First-principles data

1. Si-Si bond cleavage in SiH(OH)$_2$-SiH$_3$ (a cluster model of silicon) by NH$_2$O⁻ in aqueous solution, 3 additional explicit water molecules, 1 M etchant, associative mechanism: ωB97M-V/C-PCM//B3LYP-D4 (remark: this method missed its lab check) Gibbs energy of the product complex relative to the separated reactants (25 °C) -126.3 kJ/mol
2. a Si dangling bond (backed by three C) near the interface of SiO2 on the polar faces of 4H-SiC, 0.8 Å into the 4H-SiC from interface 1, the Si face, (0001), of 4H-SiC against SiO2, total charge 0, reaction: among the atoms of Si-H + H2S, a step that breaks Si-H and S-H and forms Si-H, Si-S and O-H: RPBE (remark: one path at one site in one model; a more direct path may be much lower; not checked against measurements) energy of the transition state relative to the neutral passivated site alone and H2S in the gas 2.93 eV
3. formation of MoNBr$_2$* and HBr* from Mo(HBr)NBr$_2$* on the Mo/N-terminated (001) facet of β-phase Mo$_2$N: harmonic transition-state theory on rev-vdW-DF2 (remark: this method missed its lab check on barriers; a bond is so stretched that an adsorbate may be little more than its pieces; the saddle has no imaginary mode on a rigid slab) log10 of the forward rate constant in s⁻¹ (200 °C) 12.2, log10 of the forward rate constant in s⁻¹ (300 °C) 12.2, log10 of the forward rate constant in s⁻¹ (400 °C) 12.2
4. an O vacancy near the interface of Al2O3 on Ga-terminated GaAs(001), 4.7 Å into the amorphous Al2O3 from interface 2, the lower cation-terminated (001) face of GaAs against Al2O3, at a site bonded to 4 Al: r²SCAN (remark: one site in one model; a metastable level in HSE06; the same calculation in HSE06 missed its lab check) transition level above valence band of GaAs (+1/0) 0.75 eV
5. amorphous indium gallium zinc oxide with an atomic ratio of In:Ga:Zn = 1:3:2, pristine: HSE06 ΔSCF on r²SCAN geometries (remark: such values missed their lab check; a learned potential made the glass) change in the mean binding-energy difference O 1s less In 3d (relative to crystalline In2O3, highest of 8 quenched samples) 0.41 eV, scatter (1σ) of the change in the mean binding-energy difference O 1s less In 3d (over 8 quenched samples) 0.12 eV, change in the mean binding-energy difference O 1s less Zn 2p (relative to crystalline ZnO, mean over 8 quenched samples) -0.21 eV, change in the mean binding-energy difference O 1s less Zn 2p (relative to crystalline ZnO, lowest of 8 quenched samples) -0.31 eV, change in the mean binding-energy difference O 1s less Zn 2p (relative to crystalline ZnO, highest of 8 quenched samples) -0.09 eV, scatter (1σ) of the change in the mean binding-energy difference O 1s less Zn 2p (over 8 quenched samples) 0.07 eV
6. transition state for F diffusion into Ni/Si-terminated NiSi(111), axes b < a < c, the most weakly bound atom of an adsorbed layer of 10.4 F atoms/nm² (8 per cell), with the others left on the surface, between its most stable site on the surface and that up to 2.15 Å deep: rev-vdW-DF2 (remark: the saddle leads to a state with another adatom moved) vibrational frequency of F in the fixed host (higher of two modes across the path) 354 cm⁻¹
7. W substituting for Si near the interface of SiO$_2$ on Si$_3$N$_4$, 1.2 Å into the amorphous SiO2 from interface 2, at a site bonded to 1 N + 3 O, Fermi level at the VBM of amorphous Si3N4, against bcc W and Si: r²SCAN (remark: one site in one model; not checked against measurements) formation energy (charge +2) 4.15 eV, formation energy (charge +1) 3.10 eV, formation energy (charge 0) 4.35 eV
8. amorphous InGaZnO$_4$ surface carrying 6.9 × 10¹⁴ OH/cm², band of the symmetric Al-C stretch of CH3 bonded to Al (mixed with the rock of CH3 bonded to Al; one mode per cell) at the reacting site before the step O-H* + O-AlMe2* → (O)2AlMe* + CH4 (earlier: AlMe3 monomer binds at O-H and loses Me as CH4), in-plane cell area of 1.2 nm²: PBEsol (remark: not checked against measurements; one small patch, and a learned potential made the glass) infrared intensity (per cell, field normal to the surface) 0.1 km/mol